When lattice diffusion of Cu in Ru is calculated with r2SCAN+rVV10 (remark: the same calculation in r2SCAN missed its lab check), the relative stability of substitutional Cu (energy above the lowest-energy Cu state there) is 0.00 eV and the energy of substitutional Cu paired with an Ru-site vacancy, relative to the lowest-energy Cu state there is 2.79 eV. When Cu diffusion along the coincidence interface of Al(111) with N-terminated TiN(111) (matched at 13:12 surface cells, rotated by 16.1°, TiN strained by -1.7% and -1.7%) is calculated with RPBE (remark: the same calculation in r2SCAN missed its lab check; an idealized interface; the clean interface may be only metastable), the relative stability of substitutional Cu (energy above the lowest-energy Cu state there) is 0.00 eV, the energy of substitutional Cu paired with an Al-site vacancy, relative to the lowest-energy Cu state there is 0.33 eV and the energy of interstitial or interstitialcy Cu above the most favourable Cu configuration there is 0.84 eV.